Simulation summary

A15 Zr3Au [Pm-3n] / r²SCAN / colour CIELAB (L*): 86 / colour CIELAB (a*): -1 / colour CIELAB (b*): 7 / colour CIELAB (C*): 7
NbFeCoIn [#216] / r²SCAN / colour CIELAB (L*): 77 / colour CIELAB (a*): 1 / colour CIELAB (b*): -3 / colour CIELAB (C*): 4
Zn4InAs3 [#166] / r²SCAN / colour CIELAB (L*): 74 / colour CIELAB (a*): 1 / colour CIELAB (b*): -3 / colour CIELAB (C*): 3
HfNb2Au6 [R-3m] / r²SCAN / colour CIELAB (L*): 82 / colour CIELAB (a*): -2 / colour CIELAB (b*): 5 / colour CIELAB (C*): 6
ZrCu4Al2 [#11] / r²SCAN / colour CIELAB (L*): 78 / colour CIELAB (a*): 1 / colour CIELAB (b*): 3 / colour CIELAB (C*): 3
NiPd2Pt [C2/m] / r²SCAN / colour CIELAB (L*): 87 / colour CIELAB (a*): 0.00 / colour CIELAB (b*): 5 / colour CIELAB (C*): 5
SrCu2 [P6/mmm] / r²SCAN / colour CIELAB (L*): 77 / colour CIELAB (a*): -1 / colour CIELAB (b*): 2 / colour CIELAB (C*): 2
Hf3NbN [Pm-3m] / r²SCAN / colour CIELAB (L*): 78 / colour CIELAB (a*): 1 / colour CIELAB (b*): 6 / colour CIELAB (C*): 6
La3PdSn3Ge2 [#189] / r²SCAN / colour CIELAB (L*): 78 / colour CIELAB (a*): 3 / colour CIELAB (b*): 1 / colour CIELAB (C*): 3
HfCuSiP [#129] / r²SCAN / colour CIELAB (L*): 74 / colour CIELAB (a*): -3 / colour CIELAB (b*): 2 / colour CIELAB (C*): 4
Ti2WRh9 [#123] / r²SCAN / colour CIELAB (L*): 85 / colour CIELAB (a*): 2 / colour CIELAB (b*): -5 / colour CIELAB (C*): 5
Ru2HfSi [#63] / r²SCAN / colour CIELAB (L*): 77 / colour CIELAB (a*): -1 / colour CIELAB (b*): 2 / colour CIELAB (C*): 2
Hf3Pt2CuZn3 [#189] / r²SCAN / colour CIELAB (L*): 80 / colour CIELAB (a*): 0.00 / colour CIELAB (b*): 2 / colour CIELAB (C*): 2
LaNi2GaSi [#129] / r²SCAN / colour CIELAB (L*): 76 / colour CIELAB (a*): 0.00 / colour CIELAB (b*): 8 / colour CIELAB (C*): 8
Hf3Ag5 [#123] / r²SCAN / colour CIELAB (L*): 86 / colour CIELAB (a*): -5 / colour CIELAB (b*): 5 / colour CIELAB (C*): 7
La3CoAl [C2/m] / r²SCAN / colour CIELAB (L*): 80 / colour CIELAB (a*): 0.00 / colour CIELAB (b*): 0.00 / colour CIELAB (C*): 1